First-principles data

Sc4InN5 (space group C2/m), C substituting for N (next to 1 In and 5 Sc), 1 in 15 by DFT (PBEsol) (remark: doubtful: it includes the strain energy of another functional's geometry) → substitution energy 4.0 eV
AgOsS₃ (space group R3c, No. 161), W_Os, 1 of 6 replaced by DFT (PBE) → substitution energy -1.2 eV
cubic perovskite O₃SrTi, Rb_Sr, 1 of 8 replaced by PW91 (remark: doubtful: it includes the strain energy of another functional's geometry) → substitution energy 4.8 eV
BiSbSe2I2 (space group Pmn21), Te substituting for Se (next to 1 Bi and 2 Sb), 1 in 8 by PBE+D3 (remark: doubtful: it includes the strain energy of another functional's geometry) → substitution energy 0.4 eV